DFT results

β-phase Si₃N₄(0001) bearing NH₂ and NH at 6.0 and 6.0 per nm², after addition of HCl at 5.3 per nm², one impact of a neutral 50 eV Ar atom, along the normal, aimed 0.1 Å from the highest Si atom, closest distance of the line 1.22 Å to H 4.1 Å above the top and 0.33 Å to H 3.1 Å above the top, with the slab at 0 K, depths taken from the host's highest atom, positive beneath, negative above; r2SCAN molecular dynamics (remark: the total energy wasn't well conserved; one trajectory, not a mean); PE gain (t = 24.3 fs) 7.99 eV; PE gain (t = 30.1 fs) 6.03 eV; PE gain (t = 63.2 fs) 19.39 eV; PE gain (t = 150.1 fs) 23.76 eV; PE gain (t = 273 fs) 15.71 eV; PE gain (t = 379.4 fs) 14.08 eV
hydroxylated α-Al2O3(0001), with 15.3 bridging OH per nm², then modified (OH replaced by Cl: 15.3 per nm²), recoil ejection of Al2Cl5 from the surface, single trajectory, recoil energy 3.395 eV, whole Al₂Cl₅ group kicked along the outward surface normal, 2 Al–Cl bonds to the surface, group's Al atom 1.71 Å below the topmost atom, 1.37 nm² cell, 0 K; r2SCAN molecular dynamics; PE gain (t = 764.02 fs) 1.36 eV
Si(100)-(2×1), with one F on each dimer atom, one impact of a neutral 15 eV Ar atom, incident along the normal, aimed at a point 0.1 Å from the middle of the widest gap between the top atoms, on a line that passes 1.89 Å from Si 1.2 Å below the top and 0.15 Å from Si 2.5 Å below the top, slab at 0 K, depths below the host's highest atom, negative above it; r2SCAN molecular dynamics (remark: one trajectory, not a mean); PE gain (t = 49.1 fs) 7.34 eV; PE gain (t = 53.9 fs) 9.01 eV; PE gain (t = 155.6 fs) 11.70 eV; PE gain (t = 281.6 fs) 10.29 eV; PE gain (t = 386.6 fs) 10.08 eV; PE gain (t = 476.6 fs) 7.58 eV
amorphous HfO₂ initially with 6.7 OH per nm², after 6.7 per nm² of the OH were replaced with F, recoil ejection of HfF from the surface, one trajectory at a recoil energy of 25.7 eV, collective outward-normal kick to HfF including bridging ligands, 4 Hf-O, 2 Hf-F and 1 F-Hf surface bonds, Hf 3.49 Å below the highest atom, 1.19 nm² cell, 0 K; r2SCAN molecular dynamics (remark: a learned potential made the glass); PE gain (t = 98.5 fs) 10.09 eV; PE gain (t = 118.93 fs) 11.77 eV; PE gain (t = 139.96 fs) 12.24 eV; PE gain (t = 161.51 fs) 13.35 eV; PE gain (t = 185.34 fs) 15.00 eV; PE gain (t = 208.08 fs) 16.31 eV
reconstructed variant of F-bearing amorphous SiO₂, one impact of a neutral 50 eV Ar atom, normal incidence at 0 K, aimed 0.1 Å off the highest Si, the path missing an F 0.8 Å above the top by 0.89 Å and an Si 0.4 Å below the top by 0.10 Å, z measured downward from the host's highest atom, negative above it; r2SCAN molecular dynamics (remark: one trajectory, not a mean; a learned potential made the glass); PE gain (t = 0.8 fs) -0.01 eV; PE gain (t = 5 fs) 0.11 eV; PE gain (t = 9.2 fs) 1.59 eV; PE gain (t = 13.6 fs) 9.08 eV; PE gain (t = 18.7 fs) 10.74 eV; PE gain (t = 24.7 fs) 15.69 eV
W(110) surface, bare before 14.2 F per nm² were added, one impact of a neutral 15 eV Ar atom, incident normally, aim point 0.1 Å from the uppermost atom, F, path passing F 1.6 Å above the top at 0.08 Å and W at the top at 1.37 Å, slab at 0 K, depth is distance below the host's highest atom, negative above it; r2SCAN molecular dynamics (remark: one trajectory, not a mean); PE gain (t = 75.9 fs) 6.05 eV; PE gain (t = 92.2 fs) 7.03 eV; PE gain (t = 134.7 fs) 7.55 eV